Simulation summary

HSE run on HfPd3 (No. 221), neutral V_{Pd} defect, 32-atom supercell (remark: doubtful) finished: DOS within ~0.4 eV of E_F = 0.248 states/eV per atom
HSE run on LaRhSi2 (No. 11) finished: calculated band gap E_g = 0.0 eV; vs experiment: LaRhSi2 (oC16 (CeNiSi2 type), Cmcm): band gap = 0 eV (a metal, no gap)
GGA-PBEsol run on Ge2SiN4 (No. 141), Ga_{Ge} defect, 1 of 8 replaced finished: substitutional energy = 0.9 eV
r²SCAN run on BaRhPt2Ga4 (No. 166), (10-10) surface, thickness t = 3.7 Å finished: specific surface energy = 1.1 J/m²